First-principles data

DFT-LDA predicts that ordered Bi<sub>2</sub>Se<sub>0.75</sub>S<sub>0.25</sub> (space group #156) has an average DOS within approximately ±0.4 eV of the Fermi level of 0.459 states/eV per atom.

DFT (PBE) predicts that Fe<sub>2</sub>PtPdNi<sub>8</sub> intermetallic (space group #6) (ε = -4.5% along [001], all other strain components zero) has an average DOS within approximately ±0.4 eV of the Fermi level of 1.055 states/eV per atom, a spin polarization near E<sub>F</sub> of -52.78 %, a maximum spin magnetic moment on a single atom of 2.892 Bohr magnetons and a stress along the uniaxial loading direction (positive for tension) of -15.95 GPa.

WC gives Ni7Si4 (space group P-6m2) (+1% biaxial strain in the (0001) plane) an average DOS within approximately ±0.4 eV of the Fermi level of 0.492 states/eV per atom.

DFT (PBEsol) gives Fe<sub>4</sub>CrB<sub>2</sub>Si (space group #140) (external pressure of 2.5 GPa) an average DOS within approximately ±0.4 eV of the Fermi level of 0.969 states/eV per atom, a spin polarization near E<sub>F</sub> of -14.93 % and a maximum spin magnetic moment on a single atom of 1.276 Bohr magnetons.

r2SCAN meta-GGA predicts that rubidium rhenium oxide (RbRe<sub>2</sub>O<sub>6</sub>) (space group #227) has an average DOS within approximately ±0.4 eV of the Fermi level of 0.324 states/eV per atom, a spin polarization near E<sub>F</sub> of 57.33 % and a maximum spin magnetic moment on a single atom of 1.189 Bohr magnetons.

DFT (PBE) predicts that Mg<sub>10</sub>Al<sub>3</sub>Sn intermetallic (space group #8) has an average DOS within approximately ±0.4 eV of the Fermi level of 0.348 states/eV per atom.

revTPSS predicts that Fe<sub>2</sub>CoPt intermetallic (space group #99) has an average DOS within approximately ±0.4 eV of the Fermi level of 0.725 states/eV per atom, a spin polarization near E<sub>F</sub> of -49.23 % and a maximum spin magnetic moment on a single atom of 2.970 Bohr magnetons.

DFT-LDA gives tungsten vanadium sulfide (W<sub>3</sub>VS<sub>8</sub>) (space group #25) (ε = +1.6% along [100], all other strain components zero) an average DOS within approximately ±0.4 eV of the Fermi level of 0.234 states/eV per atom.

DFT-LDA predicts that cobalt nickel silicide (Co<sub>3</sub>NiSi<sub>8</sub>) (space group #12) (+1% [010] uniaxial strain) has an average DOS within approximately ±0.4 eV of the Fermi level of 0.284 states/eV per atom.

DFT-LDA predicts that platinum mercury telluride (Pt<sub>2</sub>HgTe<sub>3</sub>) (space group #164) (biaxially strained by -2% in the (0001) plane) has an average DOS within approximately ±0.4 eV of the Fermi level of 0.230 states/eV per atom.

r2SCAN meta-GGA predicts that PdAu4Cu3Sn4 (space group C2/m) (-2.4% uniaxial strain along [001]) has an average DOS within approximately ±0.4 eV of the Fermi level of 0.317 states/eV per atom and a stress along the uniaxial loading direction (positive for tension) of -2.747 GPa.

DFT (PBEsol) predicts that titanium vanadium oxide (TiV<sub>3</sub>O<sub>8</sub>) (space group #10) has an average DOS within approximately ±0.4 eV of the Fermi level of 0.458 states/eV per atom, a spin polarization near E<sub>F</sub> of 79.95 % and a maximum spin magnetic moment on a single atom of 1.132 Bohr magnetons.

DFT (PBEsol) gives monoclinic ZrTaTi2Ge2Si6 (space group C2, monoclinic) an average DOS within approximately ±0.4 eV of the Fermi level of 0.275 states/eV per atom.

DFT (PBE) predicts that TaNbN2 (space group P-6) has an average DOS within approximately ±0.4 eV of the Fermi level of 0.130 states/eV per atom.

r2SCAN meta-GGA gives W2MoReTe8 (space group Pm) an average DOS within approximately ±0.4 eV of the Fermi level of 0.349 states/eV per atom.

r2SCAN meta-GGA predicts that molybdenum zirconium niobium nitride (Mo<sub>3</sub>ZrNb<sub>2</sub>N<sub>6</sub>) (space group #156) has an average DOS within approximately ±0.4 eV of the Fermi level of 0.534 states/eV per atom.